Simulation summary

formula	case	method	remark	ΔE_ads before reaction (negative if bound) [eV]	reaction energy relative to the separated reactants [eV]	best-site reaction energy, ΔE_r, with the separated reactants as the zero of energy [eV]
hydroxylated low-cristobalite SiO2(101) with 4.9 non-geminal silanols per nm²	etch step (*NH)3SiF + H2O(g) → (*NH)2SiF(OH) + *NH2 (H2O breaking the Si-N back bond; NH in place of three of the site's O neighbours), 1.63 nm² surface cell	r2SCAN+rVV10	not checked against measurements	-0.73	-0.11	-0.57